| Formula | Symmetry | Functional | Reflectance (450 nm) [%] | Reflectance (550 nm) [%] | Reflectance (633 nm) [%] | Reflectance (650 nm) [%] |
|---|---|---|---|---|---|---|
| strontium digermanide | R-3m, rhombohedral | r2SCAN | 51 | 47 | 43 | 43 |